Calculated properties

r2SCAN meta-GGA run on clean Cu(111), one impact of a neutral 15 eV Ar atom, incident along the normal, on a line that passes 0.71 Å from Cu at the top and 1.90 Å from Cu at the top, slab at 0 K, at the moment of the greatest force on the projectile (remark: not checked against measurements; one trajectory, not a mean) finished: potential energy (relative to the slab at rest and the projectile far away) = 8.93 eV